Q: What does r2SCAN+U+rVV10 give for Rb2NiSnBr6 (Fm-3m)?
A: The electron density of states mass is 5.1 m_e, the effective density of conduction states at 300 K is 2.9e+20 per cm³, the distance to the next conduction band of its spin is 0.00 eV, the hole mass is 0.50 m_e, the hole density of states mass is 1.1 m_e and the effective density of valence states at 300 K is 2.8e+19 per cm³.

Task: estimate the r2SCAN result for CsLuF4 (Cmcm).
Answer: electron density of states mass 0.54 m_e, effective density of conduction states at 300 K 1e+19 per cm³, distance to the next conduction band 1.49 eV, hole mass 40 m_e, hole density of states mass 27 m_e and effective density of valence states at 300 K 3.5e+21 per cm³

Q: What does r2SCAN give for laurionite (Pb(OH)Cl)?
A: The electron density of states mass is 1.9 m_e, the effective density of conduction states at 300 K is 6.8e+19 per cm³, the distance to the next conduction band is 0.00 eV, the hole mass is 1.6 m_e, the hole density of states mass is 2.5 m_e and the effective density of valence states at 300 K is 9.7e+19 per cm³.

Task: estimate the r2SCAN+U+rVV10 result for KCoMnCl₅ (C2/c).
Answer: electron density of states mass 14 m_e, effective density of conduction states at 300 K 1.3e+21 per cm³, distance to the next conduction band of its spin 0.00 eV, hole mass 5.4 m_e, hole density of states mass 5.6 m_e and effective density of valence states at 300 K 3.4e+20 per cm³

Q: What does r2SCAN+U give for CaLaCrMoO₆ (Pc)?
A: The electron density of states mass is 14 m_e, the effective density of conduction states at 300 K is 1.3e+21 per cm³, the distance to the next conduction band of its spin is 0.00 eV, the distance to the conduction bottom of the other spin is 0.45 eV, the hole mass is 3.2 m_e and the hole density of states mass is 4.8 m_e.

Q: What does r2SCAN+rVV10 give for GaPCl (R3̄m)?
A: The electron density of states mass is 0.73 m_e, the effective density of conduction states at 300 K is 1.6e+19 per cm³, the distance to the next conduction band is 1.06 eV, the hole mass is 0.78 m_e, the hole density of states mass is 1.9 m_e and the effective density of valence states at 300 K is 6.4e+19 per cm³.

Q: What does r2SCAN+rVV10 give for Cd₃Ga₂Te₆ (C2)?
A: The electron density of states mass is 0.15 m_e, the effective density of conduction states at 300 K is 1.4e+18 per cm³, the distance to the next conduction band is 1.04 eV, the hole mass is 0.63 m_e, the hole density of states mass is 1.3 m_e and the effective density of valence states at 300 K is 3.7e+19 per cm³.

Task: estimate the r2SCAN+rVV10 result for LiAgMgBr4 (Imma).
Answer: electron density of states mass 0.29 m_e, effective density of conduction states at 300 K 3.9e+18 per cm³, distance to the next conduction band 0.98 eV, hole mass 1.6 m_e, hole density of states mass 2.8 m_e and effective density of valence states at 300 K 1.2e+20 per cm³

Q: What does r2SCAN+rVV10 give for C18H8B2N4S4 (P-1)?
A: The electron density of states mass is 6.6 m_e, the effective density of conduction states at 300 K is 4.2e+20 per cm³, the distance to the next conduction band is 1.76 eV, the hole mass is 3.6 m_e, the hole density of states mass is 6.0 m_e and the effective density of valence states at 300 K is 3.7e+20 per cm³.

Q: What does r2SCAN+rVV10 give for C₂₄H₂₆O₆S₂ (P1̄)?
A: The electron density of states mass is 5.0 m_e, the effective density of conduction states at 300 K is 2.8e+20 per cm³, the distance to the next conduction band is 0.70 eV, the hole mass is 6.1 m_e, the hole density of states mass is 7.7 m_e and the effective density of valence states at 300 K is 5.3e+20 per cm³.

Task: estimate the r2SCAN+rVV10 result for Cs₂SnI₅Br (I4mm).
Answer: electron density of states mass 0.23 m_e, effective density of conduction states at 300 K 2.8e+18 per cm³, distance to the next conduction band 3.94 eV, hole mass 1.0 m_e, hole density of states mass 2.0 m_e and effective density of valence states at 300 K 7.3e+19 per cm³

Task: estimate the r2SCAN+rVV10 result for Hg4GeS6 (Cc).
Answer: electron density of states mass 0.11 m_e, effective density of conduction states at 300 K 9.6e+17 per cm³, distance to the next conduction band 1.47 eV, hole mass 0.79 m_e, hole density of states mass 1.1 m_e and effective density of valence states at 300 K 2.7e+19 per cm³

Task: estimate the r2SCAN result for Sr₂NiH₄ (Pmmn).
Answer: electron density of states mass 1.6 m_e, effective density of conduction states at 300 K 4.9e+19 per cm³, distance to the next conduction band 0.96 eV, hole mass 2.1 m_e, hole density of states mass 5.4 m_e and effective density of valence states at 300 K 3.2e+20 per cm³

Q: What does r2SCAN give for PtN2 (Pa-3)?
A: The electron density of states mass is 4.0 m_e, the effective density of conduction states at 300 K is 2e+20 per cm³, the distance to the next conduction band is 0.00 eV, the hole mass is 0.31 m_e, the hole density of states mass is 1.9 m_e and the effective density of valence states at 300 K is 6.8e+19 per cm³.

Q: What does r2SCAN give for BaAg₂MgV₂O₈ (P3̄)?
A: The electron density of states mass is 13 m_e, the effective density of conduction states at 300 K is 1.2e+21 per cm³, the distance to the next conduction band is 0.00 eV, the hole mass is 3.1 m_e, the hole density of states mass is 14 m_e and the effective density of valence states at 300 K is 1.3e+21 per cm³.

Q: What does r2SCAN+rVV10 give for C₁₆H₁₄O₂ (P2₁2₁2)?
A: The electron density of states mass is 3.5 m_e, the effective density of conduction states at 300 K is 1.6e+20 per cm³, the distance to the next conduction band is 0.00 eV, the hole mass is 6.9 m_e, the hole density of states mass is 5.3 m_e and the effective density of valence states at 300 K is 3.1e+20 per cm³.

Task: estimate the r2SCAN+rVV10 result for C₁₆H₈O₃ (P1̄).
Answer: electron density of states mass 9.1 m_e, effective density of conduction states at 300 K 6.9e+20 per cm³, distance to the next conduction band 0.00 eV, hole mass 1.9 m_e, hole density of states mass 3.5 m_e and effective density of valence states at 300 K 1.7e+20 per cm³

Q: What does r2SCAN+rVV10 give for In₄I₃Cl (Cmmm)?
A: The electron density of states mass is 0.35 m_e, the effective density of conduction states at 300 K is 5.1e+18 per cm³, the distance to the next conduction band is 0.24 eV, the hole mass is 0.24 m_e, the hole density of states mass is 0.24 m_e and the effective density of valence states at 300 K is 3e+18 per cm³.

Q: What does r2SCAN+rVV10 give for C₁₇H₁₁MnN₅S₂ (C2/c)?
A: The electron density of states mass is 1.3 m_e, the effective density of conduction states at 300 K is 3.7e+19 per cm³, the distance to the next conduction band of its spin is 0.22 eV, the distance to the conduction bottom of the other spin is 0.28 eV, the hole density of states mass is 14 m_e and the effective density of valence states at 300 K is 1.3e+21 per cm³.

Task: estimate the r2SCAN result for CuAl5S8 (F-43m).
Answer: electron density of states mass 1.1 m_e, effective density of conduction states at 300 K 3e+19 per cm³, distance to the next conduction band 0.00 eV, hole mass 1.7 m_e, hole density of states mass 8.6 m_e and effective density of valence states at 300 K 6.3e+20 per cm³

Q: What does r2SCAN give for Sr2ScAlO5 (Ima2)?
A: The electron density of states mass is 0.56 m_e, the effective density of conduction states at 300 K is 1e+19 per cm³, the distance to the next conduction band is 0.60 eV, the hole mass is 0.99 m_e, the hole density of states mass is 2.3 m_e and the effective density of valence states at 300 K is 8.6e+19 per cm³.

Task: estimate the r2SCAN+rVV10 result for K2PbUS4 (P2/m).
Answer: electron density of states mass 4.4 m_e, effective density of conduction states at 300 K 2.3e+20 per cm³, distance to the next conduction band of its spin 0.07 eV, hole mass 2.6 m_e, hole density of states mass 5.4 m_e and effective density of valence states at 300 K 3.2e+20 per cm³

Q: What does r2SCAN+rVV10 give for CsHgAuSe2 (Cmme)?
A: The electron density of states mass is 0.36 m_e, the effective density of conduction states at 300 K is 5.4e+18 per cm³, the distance to the next conduction band is 0.14 eV, the hole mass is 0.66 m_e, the hole density of states mass is 0.76 m_e and the effective density of valence states at 300 K is 1.7e+19 per cm³.

Q: What does r2SCAN give for GaGeV₈S₁₆ (P4̄m2)?
A: The electron density of states mass is 2.8 m_e, the effective density of conduction states at 300 K is 1.2e+20 per cm³, the distance to the next conduction band of its spin is 0.03 eV, the distance to the conduction bottom of the other spin is 0.10 eV, the hole mass is 4.8 m_e and the hole density of states mass is 2.7 m_e.